ordered Ta0.5Nb0.5VSe3 (R3, no. 146)
functional: PBEsol
energy of formation: -0.7 eV per atom

Cr2O (Pbcn, no. 60), keeping the Cr2N lattice
functional: PBEsol+DMFT
largest lasting moment of a d shell in the paramagnet: 0.742 μB
largest instantaneous moment of a d shell: 2.230 μB
mass enhancement of the quasiparticles: 1.828

Al3Ga3S6TeSe2 (Cm, no. 8), biaxially strained by +3% in the (001) plane
functional: PBEsol
volume: 24 Å³ per atom

C12H4F4Cl2O2 (P-1, no. 2)
functional: r²SCAN+D3(BJ)
lowest optical phonon at the zone centre (negative if imaginary): 33.92 cm⁻¹

ordered Mg0.5Cd0.5S (P4/mmm, no. 123), at p = 6 GPa
functional: PET-OMat-S (machine-learned potential)
volume: 18 Å³ per atom

Ga2GeTe (Aem2, no. 39)
functional: MACE-MPA-0 (machine-learned potential)
volume: 27 Å³ per atom

α-Mg2C3, at p = 3 GPa
functional: mTASK
onset of strong absorption (10 per μm): 4.003 eV
reflectance at 589 nm: 15.88 %
refractive index at 589 nm: 2.325
extinction coefficient at 589 nm: 0.000
refractive index at 193 nm: 1.499
extinction coefficient at 193 nm: 1.831

ZrCoNi6 (P4/mmm, no. 123)
functional: HSE06
net moment: 0.5 μB per atom